First-principles data

rVV10 run on monoclinic Hf2ZrTiSe8 (space group P2/m, #10), two-dimensional crystal, number of layers: 1 finished: cleaving energy = 0.40 J/m^2
PBEsol run on Zn3S2Te (space group P63mc), (10-10) surface, 6.8 Å film finished: E_vac − E_CBM = 4.01 eV
HSE06 run on tetragonal MgLaPd2Ga (space group I-4m2, #119) finished: near-Fermi-level density of states (DOS, window half-width ≈ 0.4 eV) = 0.474 states/eV per atom
PBEsol run on orthorhombic Pd2In (space group Pnma, #62), (100)-oriented surface, 5.6 Å thick finished: vacuum work function = 4.49 eV
vdW-DF2 run on anticotunnite magnesium silicide, (010)-oriented surface, 10.4 Å thick finished: vacuum work function = 4.19 eV
TM run on hexagonal TaAl (space group P6_3/mmc, #194), (11-20)-oriented surface, 8.7 Å thick (remark: doubtful: it includes the strain energy of another functional's geometry) finished: surface formation energy = 2.57 J/m^2
HSE06 run on monoclinic InGaTe3 (space group P2_1/c, #14), (001)-oriented surface, 22.1 Å thick finished: calculated band gap = 1.46 eV
r2SCAN run on LaAgPb (space group P63mc), (11-20) surface, 7.3 Å film finished: calculated band gap = 0.00 eV
PET-OMat-S (machine-learned potential) run on orthorhombic TaVSi (space group Pnma, #62) finished: bulk modulus B = 198 GPa
HSE06 run on orthorhombic Ca2SnS4 (space group Ama2, #40), neutral tin on the calcium site (5-fold site), cell size N_atoms = 28 finished: average displacement of first-nearest-neighbor atoms away from the defect site = 0.050 Å, displacement d_max of the most displaced host atom = 0.166 Å
r2SCAN run on MgNi2O4 (space group C2/m), neutral F interstitial, 28-atom cell, from the pure elements finished: ΔE_f = -1.35 eV
PBEsol run on orthorhombic MnSn2SbO8 (space group Cmmm, #65), neutral oxygen vacancy (next to 1 Mn, 1 Sb and 1 Sn), 24-atom supercell, elemental reference states finished: ΔE_f = 2.95 eV